Calculated properties

1. S2 Sn1, nanosheet, bilayer, parallel stacking, S over S: HSEsol calculated smallest direct gap 2.522 eV
2. C1 S1 Si1 Sn1, nanosheet: HSE03 calculated smallest direct gap 1.374 eV
3. S1 Se1 Sn1, nanosheet, bilayer, parallel stacking, Se over S: r2SCAN+D3(BJ) calculated smallest direct gap 1.439 eV
4. Sb2Se3, sheet: PBE0@PBE calculated smallest direct gap 1.731 eV
5. Ga1 In1 S2, nanosheet, bilayer, 180° twist, S above a hollow site: HSE06@PBE calculated smallest direct gap 2.240 eV
6. WSeTe, sheet, two layers, turned 180°, Se over Te: optB86b-vdW calculated smallest direct gap 0.916 eV
7. Ga1 In1 Se2, nanosheet, 2L, θ = 180°, Se atop In: PBE0@PBE calculated smallest direct gap 2.403 eV
8. Sb2 Se2 Te1, nanosheet, bilayer, parallel stacking, Se over Te: HSE06 calculated smallest direct gap 0.758 eV
9. InGaSeTe, sheet, two layers, parallel, Se over Ga: r2SCAN+rVV10 calculated smallest direct gap 1.466 eV
10. PtSSe, sheet, two layers, turned 180°, Se over S: LDA calculated smallest direct gap 0.969 eV
11. S2 W1, nanosheet, bilayer, parallel stacking, S over W: LDA calculated smallest direct gap 1.900 eV
12. Se2 W1, nanosheet, bilayer, parallel stacking, Se over W: revPBE calculated smallest direct gap 1.575 eV
13. Ga1 In1 S1 Se1, nanosheet, bilayer, 0° twist, Se at the hollow site: HSE06@PBE calculated smallest direct gap 1.950 eV
14. Br1 Ge1 I1, nanosheet, 2L, θ = 180°, I atop Br: PBE calculated smallest direct gap 2.304 eV
15. Bi1 Sb1 Se2 Te1, nanosheet, bilayer, 180° twist, Se on top of Se: HSEsol calculated smallest direct gap 1.346 eV
16. Mo1 Se1 Te1, nanosheet, 2L, θ = 180°, Te atop Mo: LDA calculated smallest direct gap 0.893 eV